Simulation summary

Q: What does r2SCAN on r2SCAN+rVV10 geometries give for a free-standing (101) film of 8 cation layers cut from polar orthorhombic (Pca21) HfO2 (polar axis c, with 1 × (3 O replaced by 2 N) on each face per 36 Å² cell, faces named by its polarization as cut) (remark: not checked against measurements; the film left that phase as it relaxed, and what it became depends on the search; the bare film is only metastable)?
A: The ΔE per 3 O → 2 N substitution (vs. bare film, NH3 in, H2O out, negative if favorable) is 3.885 eV.

Q: What does LDA on r2SCAN+rVV10 geometries give for an isolated slab with 6 metal-atom layers built from bulk ferroelectric Pca21 Hf0.5Zr0.5O2 in the (011) orientation (polar c axis, alternating Hf/Zr planes, 1 × (F⁻ added to the positive face, O → F on the negative face) per 37 Å² surface cell) (remark: not checked against measurements; the bare film is only metastable)?
A: The formation energy per surface charge pair from the bare film and HF, with H2O as byproduct (negative values are favorable) is -4.230 eV.